Computed values

[DFT (LDA)] NaSe (Cmce) (remark: doubtful: it relaxed to a cell whose proportions differ from the given one's by over 8%): bulk modulus K = 31 GPa
[r²SCAN+rVV10] cubic NiO (remark: doubtful): bulk modulus K = 224 GPa [experiment: bulk modulus 191 GPa]